Crystal, Case, Method, Remark, Mean bond length of F bound to 3 cations (inside the film) [Å], Mean Bader charge of F bound to 3 cations (inside the film) [e]
"freestanding ZrO₂ membrane with (101) faces and 5 cation layers, derived from the tetragonal P42/nmc polymorph", "each surface loses 4 O per 45 Å² cell and gains 2 F per O lost, hkl referred to a 3.6 × 3.6 × 5.2 Å cell", r2SCAN+rVV10, not checked against measurements; it may have no barrier to the lower form; only metastable, 2.22, -0.80